{"compound": "amorphous HfO2 with 6.7 OH per 100 Å² of surface", "system": "reaction O-H* + HfCpCl3 → O-HfCl3* + CpH (HfCpCl3 = trichloro(cyclopentadienyl)hafnium) at a full inhibitor layer of acetic acid (bound by AcOH + OH* → C2H3O2* + H2O; 6.7 per nm²), less one molecule per cell,, surface cell area 1.19 nm², p = 10 Pa", "method": "transition-state theory on ωB97M-V//r2SCAN+rVV10", "remark": "not checked against measurements; a lower path may exist; a surface atom is drawn up, over an unknown barrier; an unconfirmed saddle; one patch of a glass that a learned potential made; the top may be a constrained point on the way into the layer; with estimated vibrations", "Arrhenius activation energy referenced to the adsorbed state at 250 °C [eV]": 2.19, "log10 of the surface reaction rate constant relative to the adsorbed state, k in s⁻¹, T = 250 °C": -8.0, "base-10 logarithm of the reverse rate coefficient in s⁻¹ at 250 °C": 0.1, "log10 of the probability of reaction per gas-surface collision at 250 °C": -13.8}
{"compound": "clean (111) surface of copper", "system": "reaction Ru(chd)(CO)3 → Ru(chd)(CO)2* + CO* (Ru(chd)(CO)3 = tricarbonyl(1,3-cyclohexadiene)ruthenium) at a full inhibitor layer of acetylacetone (enol) (bound by Hacac → C5H7O2* + ½ H2; 2.7 per nm²), less one molecule per cell,, surface cell area 1.48 nm², p = 10 Pa", "method": "transition-state theory on optB88-vdW//r2SCAN+rVV10", "remark": "not checked against measurements; the inhibitors move aside, over an unknown barrier; with estimated vibrations", "Arrhenius activation energy referenced to the adsorbed state at 250 °C [eV]": 0.70, "log10 of the surface reaction rate constant relative to the adsorbed state, k in s⁻¹, T = 250 °C": 4.7, "base-10 logarithm of the reverse rate coefficient in s⁻¹ at 250 °C": 4.9, "log10(forward TOF / s⁻¹) at 250 °C, without the back reaction": 2.0}
{"compound": "bare (100) face of TiN", "system": "reaction RuO4 → RuO3* + O* at a full inhibitor layer of 1-octanethiol (bound by OctSH → C8H17S* + ½ H2; 5.6 per nm²), less one molecule per cell,, surface cell area 1.78 nm², p = 10 Pa", "method": "transition-state theory on optB88-vdW//r2SCAN+rVV10", "remark": "not checked against measurements; from a constrained structure, not a true saddle; the reference layer relaxed to a lower form; with estimated vibrations", "Arrhenius activation energy referenced to the adsorbed state at 250 °C [eV]": 1.13, "log10 of the surface reaction rate constant relative to the adsorbed state, k in s⁻¹, T = 250 °C": 2.3, "base-10 logarithm of the reverse rate coefficient in s⁻¹ at 250 °C": 8.9, "log10(forward TOF / s⁻¹) at 250 °C, without the back reaction": 2.3}
{"compound": "amorphous SiO2 with 4.1 OH per 100 Å² of surface", "system": "reaction O-H* + RuCpEt(CO)2 → O-RuEt(CO)2* + CpH (RuCpEt(CO)2 = dicarbonyl(cyclopentadienyl)(ethyl)ruthenium) at a full inhibitor layer of acetic acid (bound by AcOH + OH* → C2H3O2* + H2O; 3.4 per nm²), surface cell area 1.45 nm², p = 10 Pa", "method": "transition-state theory on ωB97M-V//r2SCAN+rVV10", "remark": "not checked against measurements; one patch of a glass that a learned potential made; the slab has a lower form; with estimated vibrations", "Arrhenius activation energy referenced to the adsorbed state at 250 °C [eV]": 2.57, "log10 of the surface reaction rate constant relative to the adsorbed state, k in s⁻¹, T = 250 °C": -12.8, "base-10 logarithm of the reverse rate coefficient in s⁻¹ at 250 °C": 1.0, "log10(k_des/s⁻¹) of the gaseous product at 250 °C": 12.9, "log10 of the probability of reaction per gas-surface collision at 250 °C": -24.2}